Simulation summary

- ordered MgGe0.5Si0.5N2 (#7), [100] axis strained by +2.25%, remaining dimensions unchanged: LDA avg. NN distance rNN 1.844 angstrom, distance from nitrogen to the closest atom in its first coordination shell 1.746 angstrom, distance from N to its farthest first-shell neighbor 2.122 angstrom
- VCoO4 (#65): CHGNet 0.3.0 (machine-learned potential) G_VRH 31.38 GPa, modulus of elasticity (Hill average) 80.73 GPa, highest zone-center phonon frequency of the computed cell 562.8 cm^-1, Poisson's ratio (Voigt–Reuss–Hill average) 0.286, longitudinal sound speed in the polycrystalline material 4.602 km s⁻¹, polycrystalline transverse sound velocity 2.517 km s⁻¹
- ordered NiGa0.25Al0.75 (#123): PET-OMat-S (machine-learned potential) E_form -0.58 eV per atom
- ordered Mg1.5Cd1.5As2 (#111): PBE0 theoretical Eg 1.16 eV